LaScZrIr2 (space group I-4m2)
functional: r2SCAN
interband ε2 (3 eV): 16
interband ε2 (5 eV): 12

RbLiNd2Mo4O16 (space group C2/c, monoclinic)
functional: r2SCAN
electrons per atom (filled shells, O 2p): 4.8
band centre from the valence band top (filled shells, O 2p): -2.06 eV

Mg-Pd-Au-In compound MgPdAuIn (space group F-43m, cubic)
functional: r2SCAN
colour CIELAB (L*): 72
colour CIELAB (a*): 15
colour CIELAB (b*): -10
colour CIELAB (C*): 18

Sr6N2Po3 (space group I4/mmm, tetragonal)
functional: r2SCAN+rVV10
mean electron mass: 0.28 m_e

TiV3(PO4)6 (space group R3)
functional: r2SCAN+U
distance to the next valence band of its spin: 1.04 eV
distance to the valence top of the other spin: 1.04 eV

Li2Cu2PuS4 (space group C2/m)
functional: r2SCAN
hole mass (along b): 0.59 m_e
hole mass (at 10° from [10−1]): 2.6 m_e
hole mass (at 28° from the normal to the bc plane): 8.7 m_e

CoAl2TeO8 (space group Cmmm)
functional: r2SCAN+U shifted to the HSE06 gap
calculated onset above band gap: 0.33 eV
onset of direct absorption at 10 per μm: 2.39 eV
direct absorption at 589 nm: 0.00 per μm
efficiency of an ideal solar cell 0.5 μm thick by direct absorption: 13.1 %

CsAg2GaF6 (cesium silver gallium fluoride) (space group R-3, rhombohedral)
functional: r2SCAN shifted to the HSE06 gap
refractive index at 589 nm (across c): 1.57
refractive index at 589 nm (along c): 1.56